Calculated properties

## AgPd6AuSn4 (C2/m), (001) in-plane biaxial strain of +2%
GGA-PBEsol results
longest distance from Ag to its first shell of neighbours: 3.164 Å
strain normal to the (001) plane: -3.022 %

## LiAgGeO3 (Pmm2), -0.5% strain applied along the [001] axis
GGA-PBE results
longest distance from Ag to its first shell of neighbours: 2.507 Å
mean transverse strain: 0.092 %